When 4H-SiC (space group P6₃mc) in which B replaces 2.78% of the Si atoms (1.3×10²¹ cm⁻³) (ordered array of neutral impurities on hexagonal (h) sites, 4 nearest-neighbor C, pure host's r2SCAN lattice, local symmetry 3m, spin-orbit coupling neglected) is calculated with HSE06 on r²SCAN geometries (remark: not checked against measurements; another form is close in energy, and other methods may prefer it), the valence-band shift ΔE_v relative to the undoped crystal, aligned at the host cores is 0.237 eV, the VBM spectral weight is 93 %, the proportion of the VBM wavefunction residing on B is 1.8 %, the doping-induced conduction band edge shift (aligned at the host cores) is 0.115 eV, the spectral weight retained by the conduction band edge is 99 % and the fraction of the conduction band edge state on boron is 0.2 %.
We ran r²SCAN + one-dimensional multiphonon theory with HSE06 coupling on a vacancy of C in 4H-SiC [P63mc] (on the quasi-cubic site of C, net spin 1 μB at charge +1 and 0 μB at charge 0, in a metastable form at charge 0) (remark: a lower electronic state was found; from an extrapolated curve; such values missed their lab check badly, and real capture can be far faster) and found that its direct nonradiative multiphonon hole capture cross section at room temperature, initial charge state 0 is 7.4e-17 cm².
We ran ωB97M-V/SMD//B3LYP-D4 with no outer waters on the reaction [InF2(H2O)4]⁺ (octahedral, singlet) → [InF2(H2O)3]⁺ (trigonal bipyramidal, singlet) in water (balancing H2O in the liquid state) (remark: not checked against measurements; a structure keeps a stray imaginary mode) and found that its ΔG⦵ at 25 °C is 28.4 kJ mol⁻¹.
We ran transition-state theory on r²SCAN+rVV10 on the reaction N-H* + MoO2Cl2 → N-MoO2Cl* + HCl at a full inhibitor layer of butylamine (bound by BuNH2 → C4H11N*; 1.7 per nm²), less one molecule per cell, on amorphous Si3N4, surface groups: 4.3 NH2/nm² + 4.3 NH/nm² (in-plane cell area 1.16 nm², pressure of the gas 10 Pa) (remark: not checked against measurements; from a constrained structure, not a true saddle; its edge-sharing tetrahedra may be unusually reactive; one patch of a glass that a learned potential made; the products lie above the transition state; the slab has a lower form; with estimated vibrations) and found that its Arrhenius activation energy for reaction from the adsorbed state (400 °C) is 0.59 eV, its base-10 logarithm of the Arrhenius A factor for reaction from the adsorbed precursor state in s⁻¹ at 400 °C is 13.2, its log10 of the rate constant from the adsorbed state in s⁻¹ at 400 °C is 8.8 and its log10 of the reaction probability per surface collision at 400 °C is 0.0.
We ran harmonic transition-state theory on r²SCAN+rVV10//rev-vdW-DF2 on H2* → 2 H* on H-precovered Rh(111) (7.9 H/nm²) (slab area 1.01 × 10⁻¹⁴ cm² per cell) (remark: the same calculation in rev-vdW-DF2 missed its lab check on clean surfaces' barriers; the slab's lower magnetic state isn't used) and found that its log10 of the site-normalized backward rate constant in s⁻¹ at unit coverages, 300 °C is 8.5 and its base-10 logarithm of the reaction probability per incident gas molecule at 300 °C, if not blocked by the layer is 0.0.
We ran r²SCAN+rVV10 on tricarbonyl(trimethylenemethane)ruthenium adsorbed on a full inhibitor layer of bis(dimethylamino)dimethylsilane (bound by SiMe2(NMe2)2 → SiC6H17N2* + ½ H2; 2.0 per nm²), less one molecule per cell, on pristine Mo(110) (1.54 nm² of surface per supercell) (remark: not checked against measurements; the adsorbed molecule has taken so much charge that it has all but reacted; the inhibitors move aside, over an unknown barrier) and found that its energy change on adsorption of the intact molecule (negative if bound) is -5.38 eV.
We ran rev-vdW-DF2 on CH2OH* → CH2* + OH* on W(110) (remark: not checked against measurements) and found that its reaction energy relative to isolated adsorbed species, without coadsorbate interactions is -1.67 eV.
When a C atom (in C6H15O3Si; bonded to 2 H, O and C; one of 3 alike) of the adsorbed product of the step O-H* + Si(OEt)4 → O-Si(OEt)3* + EtOH on hydroxylated α-Al2O3(0001) surface with 15.3 bridging OH groups per nm² (adsorption density 0.73 nm⁻²) is calculated with r²SCAN ΔSCF on r²SCAN+rVV10 geometries (remark: its lab check passed, but had no case like this; the product may have lower forms), the binding energy E_b of the carbon 1s level with respect to the vacuum level of the surface without adsorbates (calibrated to one measured line) is 291.33 eV.
When the reaction Ta(CH3)2* → Ta(CH2)(CH3)* + H* on Al-terminated Al3Ta(110) is calculated with r²SCAN+rVV10//rev-vdW-DF2 (remark: this method puts whole depositions too far uphill), the reaction energy relative to isolated adsorbed species, without coadsorbate interactions is 0.30 eV.
When the gas-phase reaction SiMe3Cl + H2O → SiMe3(OH) + HCl is calculated with PBE0-D3(BJ), the absolute value of the TS imaginary frequency is 161 cm⁻¹, the d_TS(O-H), breaking bond is 0.987 angstrom, the d_TS(Si-Cl), breaking bond is 2.419 angstrom, the r‡(Cl···H), forming is 1.999 angstrom and the r‡(Si···O), forming is 2.016 angstrom.
We ran B3LYP-D4/C-PCM with no outer waters on [Cu(C2H3N3)(H2O)2]⁺(aq) (distorted T-shaped, singlet, ligand bound by 1 ring N, protonated at ring N; ligand, in any protonation state: 1,2,4-triazole) and found that its Cu–N_ring bond distance is 1.914 angstrom, its r_min(Cu–O_water) is 1.984 angstrom and its length of the longest copper–water bond is 2.273 angstrom.
When an O atom (bonded to 2 In, 1 Ga and 1 Zn; 3.18 Å from the defect) at interstitial H (charge -1; as a hydroxyl; nearest metals Ga at 2.3 Å, Zn at 2.4 Å, Zn at 2.7 Å, Zn at 2.8 Å and In at 3.0 Å) in amorphous phase of In-Ga-Zn-O with 1:3:6 cation stoichiometry is calculated with LAK on r²SCAN geometries (remark: such values missed their lab check; a learned potential made the glass; metals trap two of the electrons, and in HSE06 such forms are almost never as stable as charge +1), the ¹⁷O NMR quadrupolar coupling parameter C_Q is -2.42 MHz.
When an In atom (bonded to 6 O; 3.54 Å from the defect) at interstitial H (charge -1; as H on metal; nearest metals In at 1.8 Å, In at 2.2 Å, In at 2.5 Å, In at 3.0 Å and In at 3.1 Å) in amorphous ternary oxide containing indium and gallium in a mole ratio of 3 to 1 is calculated with DFT-r2SCAN (remark: such values missed their lab check, which had only other elements; a learned potential made the glass; usually not the lowest form at this charge; the sign means little, as η is near 1), the ¹¹⁵In nuclear quadrupole coupling constant (C_Q) is -225 MHz and the asymmetry parameter η of the electric field gradient tensor is 0.93.
We ran transition-state theory with Eckart tunneling on ωB97M-V//ωB97X-D3(BJ) on the gas-phase protolysis Rh(C2H4)2Cp + CH3OH → Rh(C2H4)2(CH3O) + CpH (remark: this method missed its lab check on rates) and found that its log10 per-collision reaction probability (HPL, 100 °C) is -24.4, its log10 per-collision reaction probability (HPL, 200 °C) is -20.5, its log10 per-collision reaction probability (HPL, 300 °C) is -17.9 and its log10 per-collision reaction probability (HPL, 400 °C) is -16.1.
We ran scalar-relativistic Hartree-Fock on a neutral Xe atom interacting with a neutral W atom in vacuum (CM-frame energies, classical scattering off the repulsive wall of the lowest electronic state found) (remark: not checked against measurements) and found that its momentum-transfer cross section at 100 eV is 6.18 Å², its momentum-transfer cross section at 300 eV is 3.89 Å², its momentum-transfer cross section at 1000 eV is 2.18 Å² and its momentum-transfer cross section at 3000 eV is 1.22 Å².
We ran PBE0-D3(BJ)//ωB97X-D3(BJ) on the gas-phase reaction Hf(CH3O)3Cp + SiH(NH2)3 → HfH(CH3O)2Cp + Si(NH2)3(OCH3) (second reactant: a molecular model of a hydride on nitride; surface modeled: silicon nitride) (remark: not checked against measurements) and found that its Δ_rH(298 K) is 32.8 kJ mol⁻¹.
When HfO2:(La,Ta) in the polar Pca2₁ phase, on 12.5% and 12.5% of cation sites respectively (relaxed lattice parameters and positions (zero stress), one Hf24La4Ta4O64 SQS, no configurational averaging) is calculated with HSE06 on r²SCAN+rVV10 geometries (remark: not checked against measurements; the polar phase is strongly distorted), the calculated band gap (counting any defect levels) is 5.3 eV.
When an O atom (bonded to 3 In at 2.10 to 2.12 Å) in amorphous phase of In-Ga-Zn-O with 10:1:1 cation stoichiometry (non-defective cell, melt-quench realization 4) is calculated with r²SCAN with semicore states (remark: such values missed their lab check; a learned potential made the glass), the ¹⁷O NMR quadrupolar coupling parameter C_Q is 4.85 MHz.
We ran scalar-relativistic CCSD(T) on a neutral Al atom interacting with a neutral Rh atom in vacuum (most stable electronic state found, E = 0 for the dissociated atoms) (remark: not checked against measurements) and found that its interatomic potential at 0.5 Å is 1111.0 eV, its interatomic potential at 0.6 Å is 631.3 eV, its interatomic potential at 0.7 Å is 381.7 eV, its interatomic potential at 0.8 Å is 239.2 eV, its interatomic potential at 0.9 Å is 151.3 eV and its interatomic potential at 1 Å is 94.61 eV.
When an O atom (bonded to 3 Ga; 2.16 Å from the defect) at interstitial H (charge +1; as a hydroxyl; nearest metals In at 2.7 Å, In at 2.7 Å, In at 2.9 Å, Ga at 2.9 Å and In at 3.0 Å) in amorphous In-Ga oxide (In:Ga = 1:1) is calculated with LAK on r²SCAN geometries (remark: such values missed their lab check; a learned potential made the glass), the ¹⁷O NMR quadrupolar coupling parameter C_Q is 3.95 MHz.
We ran one-shot HSE06 on r²SCAN+rVV10 orbitals and geometries on an unsupported (010) nanosheet comprising 2 cationic layers of orthorhombic Pca21-Hf0.5Zr0.5O2 (polar axis: c, ordering: alternate Hf/Zr planes, surface substitution: O → 2 F, count on each face: 2 per 27 Å² cell) (remark: not checked against measurements; it may have no barrier to the lower form; only metastable; the k-mesh can miss a band edge) and found that its depth of the bulk conduction band minimum below the mean vacuum level of the two faces is 4.91 eV.
When the reaction O-H* + Zr(NMe2)4 → O-Zr(NMe2)3* + HNMe2 (Zr(NMe2)4 = tetrakis(dimethylamido)zirconium) at a full inhibitor layer of (dimethylamino)trimethylsilane (bound by SiMe3(NMe2) + H* → SiC3H9* + C2H7N; 3.0 per nm²), less one molecule per cell, on hydroxylated m-ZrO2(-111) surface (4.5 bridging OH/nm²) (1.33 nm² of surface per supercell) is calculated with rev-vdW-DF2//r²SCAN+rVV10 (remark: not checked against measurements; a higher saddle may lie on the way; an unconfirmed saddle), the transition-state energy relative to the separated reactants is -0.26 eV, the surface reaction barrier starting from the adsorbed state is 0.47 eV and the change in transition-state energy due to the inhibitor (inhibited − uninhibited, most favorable site on each) is 1.74 eV.
We ran RPBE on Mn solute atom in the Σ7 (321)/[-111] symmetric tilt GB in face-centred cubic Cu (areal solute density 1/0.96 nm⁻²) (remark: only its sign in r2SCAN was checked against measurements) and found that its Δ(2γ_int) per solute atom in the Rice-Wang model, solute at its most stable site on either fracture surface (negative = embrittling) is 0.39 eV.
We ran PBE0-D3(BJ) on gaseous TaF5(py) (py: pyridine) and found that its electric dipole moment is 7.25 D, its energy of the highest-lying occupied molecular orbital is -8.81 eV, its calculated ΔE_HOMO-LUMO is 6.39 eV, its zero-point energy (ZPE) is 269.8 kJ mol⁻¹, its standard molar entropy at 298 K is 467 J/(mol K) and its harmonic IR peak position of the most intense band is 635 cm⁻¹.